Simulation summary

Task: estimate the DFT (LDA) result for (Ba, Zr) co-substituted perovskite SrTiO3 (2 Ba on Sr sites and 2 Zr on Ti sites per 8 formula units) (a single unstressed quasirandom cell of Cc symmetry, pseudocubic lattice parameters a ≤ b ≤ c) (remark: not checked against measurements; omits the quantum motion that keeps real SrTiO3 non-polar; includes local shifts around the defects).
Answer: mean polar displacement of Ti along a 0.058 Å, mean polar displacement of Ti along b 0.058 Å and mean polar displacement of Ti along c 0.113 Å

Task: estimate the r2SCAN+rVV10 result for (Bi, Sc) co-substituted perovskite CaTiO3 (2 Bi on Ca sites and 2 Sc on Ti sites per 8 formula units) (SG P1, 1 SQS cell, unstressed, pc axes a ≤ b ≤ c) (remark: not checked against measurements; the perovskite cell's tilts and polarity may come from its cation order; includes local shifts around the defects).
Answer: mean polar displacement of Ti along a 0.000 Å, mean polar displacement of Ti along b 0.060 Å and mean polar displacement of Ti along c 0.009 Å

Task: estimate the r2SCAN+rVV10 result for a (101) superlattice of rutile TiO2 and HfO2 (1 and 3 cation planes in turn, stress-free, space group Pc, the ideal rutile cell's axes) (remark: not checked against measurements; undoped rutile TiO2 comes out much too soft).
Answer: mean polar displacement of Ti along a 0.142 Å, mean polar displacement of Ti along b 0.000 Å and mean polar displacement of Ti along c 0.071 Å

Task: estimate the DFT (LDA) result for rutile TiO2 with 1 Y_Ti and 1 Li_i per 16-f.u. cell (most stable ordering identified (P1), optimized at zero stress, undistorted rutile axes labeled so that a ≤ b) (remark: not checked against measurements; the rutile cell can't hold a distortion that may lower it; undoped rutile TiO2 comes out much too soft; includes local shifts around the defects).
Answer: mean polar displacement of Ti along a 0.004 Å, mean polar displacement of Ti along b 0.005 Å, mean polar displacement of Ti along c 0.006 Å and ionic polarization from formal charges 3.5 μC/cm²

Task: estimate the r2SCAN+rVV10 result for TiO2 in the rutile structure with C occupying 1 of the Ti sites in 16 formula units (stress-free, space group Cm, the ideal rutile cell's axes a ≤ b) (remark: not checked against measurements; undoped rutile TiO2 comes out much too soft; includes local shifts around the defects).
Answer: mean polar displacement of Ti along a 0.005 Å, mean polar displacement of Ti along b 0.042 Å and mean polar displacement of Ti along c 0.000 Å

Task: estimate the DFT (LDA) result for rutile TiO2 with 1 Er for Ti and 1 Ta for Ti in 16 formula units (lowest arrangement found, stress-free, space group Cm, the ideal rutile cell's axes a ≤ b) (remark: not checked against measurements; the rutile cell can't hold a distortion that may lower it; functionals disagree on how polar it is; undoped rutile TiO2 comes out much too soft; includes local shifts around the defects).
Answer: mean polar displacement of Ti along a 0.003 Å, mean polar displacement of Ti along b 0.003 Å and mean polar displacement of Ti along c 0.011 Å

Task: estimate the DFT-PBEsol result for (La, Sc) co-substituted perovskite BaTiO3 (1 La on Ba sites and 1 Sc on Ti sites per 8 formula units) (single SQS, zero stress, space group R3m, pseudocubic axes a ≤ b ≤ c) (remark: not checked against measurements; includes local shifts around the defects).
Answer: mean polar displacement of Ti along a 0.094 Å, mean polar displacement of Ti along b 0.094 Å and mean polar displacement of Ti along c 0.094 Å

Task: estimate the DFT (LDA) result for perovskite BaTiO3 with 4 La for Ba and 4 Ga for Ti in 8 formula units (one quasi-random cell, stress-free, space group Cc, pseudocubic axes a ≤ b ≤ c) (remark: not checked against measurements; includes local shifts around the defects).
Answer: mean polar displacement of Ti along a 0.008 Å, mean polar displacement of Ti along b 0.008 Å, mean polar displacement of Ti along c 0.026 Å and ionic polarization from formal charges 5.0 μC/cm²

Q: What does DFT (LDA) give for the 8-formula-unit SrTiO3 perovskite supercell with 4 Ba substituted for Sr (one quasi-random cell, (111) film clamped to the lattice of SrRuO3, space group Cc, pseudocubic axes a ≤ b ≤ c) (remark: not checked against measurements; for one orientation of the dopants; omits the quantum motion that keeps real SrTiO3 non-polar; includes local shifts around the defects)?
A: The mean polar displacement of Ti along a is 0.033 Å, the mean polar displacement of Ti along b is 0.033 Å and the mean polar displacement of Ti along c is 0.036 Å.

Q: What does DFT-PBEsol give for (Bi + Ta)-doped rutile TiO2 (16-f.u. cell, Ti sites substituted with 1 Bi and 1 Ta) (most stable ordering identified (P1), optimized at zero stress, undistorted rutile axes labeled so that a ≤ b) (remark: not checked against measurements; the rutile cell can't hold a distortion that may lower it; functionals disagree on how polar it is; undoped rutile TiO2 comes out much too soft; includes local shifts around the defects)?
A: The mean polar displacement of Ti along a is 0.021 Å, the mean polar displacement of Ti along b is 0.022 Å and the mean polar displacement of Ti along c is 0.027 Å.

Q: What does DFT-PBEsol give for TiO2 in the rutile structure with 4 V in place of Ti and 1 vacant Ti site for every 12 formula units (most stable ordering identified (P1), optimized at zero stress, undistorted rutile axes labeled so that a ≤ b) (remark: not checked against measurements; undoped rutile TiO2 comes out much too soft; includes local shifts around the defects)?
A: The mean polar displacement of Ti along a is 0.013 Å, the mean polar displacement of Ti along b is 0.066 Å and the mean polar displacement of Ti along c is 0.037 Å.

Task: estimate the DFT-PBEsol result for a (111) superlattice composed of the perovskites BaTiO3 and BaSnO3 (C2 phase, stress-free 3/1 cation-layer sequence, a ≤ b ≤ c along the pseudocubic axes) (remark: not checked against measurements; functionals disagree on whether it's polar).
Answer: mean polar displacement of Ti along a 0.000 Å, mean polar displacement of Ti along b 0.062 Å and mean polar displacement of Ti along c 0.062 Å

Task: estimate the r2SCAN+rVV10 result for (Na, Nb) co-substituted perovskite CaTiO3 (4 Na on Ca sites and 4 Nb on Ti sites per 8 formula units) (SG P1, 1 SQS cell, unstressed, pc axes a ≤ b ≤ c) (remark: not checked against measurements; the perovskite cell's tilts and polarity may come from its cation order; includes local shifts around the defects).
Answer: mean polar displacement of Ti along a 0.002 Å, mean polar displacement of Ti along b 0.022 Å and mean polar displacement of Ti along c 0.110 Å

Q: What does DFT (LDA) give for (Ba, Hf) co-substituted perovskite SrTiO3 (6 Ba on Sr sites and 6 Hf on Ti sites per 8 formula units) (SG Cm, 1 SQS, stress = 0, pseudocubic a ≤ b ≤ c) (remark: not checked against measurements; omits the quantum motion that keeps real SrTiO3 non-polar; includes local shifts around the defects)?
A: The mean polar displacement of Ti along a is 0.032 Å, the mean polar displacement of Ti along b is 0.032 Å and the mean polar displacement of Ti along c is 0.143 Å.

Task: estimate the DFT-PBEsol result for rutile-type TiO2 with 4 substitutional Sb and 1 vacancy, both on the Ti sublattice, per 12 formula units (lowest arrangement found, stress-free, space group Pmm2, the ideal rutile cell's axes a ≤ b) (remark: not checked against measurements; the rutile cell can't hold a distortion that may lower it; its symmetry isn't settled; undoped rutile TiO2 comes out much too soft; includes local shifts around the defects).
Answer: mean polar displacement of Ti along a 0.000 Å, mean polar displacement of Ti along b 0.000 Å and mean polar displacement of Ti along c 0.056 Å

Q: What does r2SCAN+rVV10 give for the 8-formula-unit BaTiO3 perovskite supercell with 1 Pb substituted for Ba (fully relaxed, R3m, pseudocubic setting, a ≤ b ≤ c) (remark: not checked against measurements; includes local shifts around the defects)?
A: The mean polar displacement of Ti along a is 0.109 Å, the mean polar displacement of Ti along b is 0.109 Å and the mean polar displacement of Ti along c is 0.109 Å.

Q: What does r2SCAN+rVV10 give for perovskite-structured PbTiO3 (film with -2% biaxial strain in the (110) plane, Pm symmetry, pseudocubic frame with a ≤ b) (remark: not checked against measurements)?
A: The mean polar displacement of Ti along a is 0.067 Å, the mean polar displacement of Ti along b is 0.258 Å and the mean polar displacement of Ti along c is 0.000 Å.

Q: What does DFT (LDA) give for (Zn, La) co-substituted perovskite BaTiO3 (1 Zn on Ti sites and 2 La on Ba sites per 8 formula units) (most stable configuration found, fully relaxed, monoclinic Cm, pseudocubic a ≤ b ≤ c) (remark: not checked against measurements; includes local shifts around the defects)?
A: The mean polar displacement of Ti along a is 0.008 Å, the mean polar displacement of Ti along b is 0.077 Å and the mean polar displacement of Ti along c is 0.077 Å.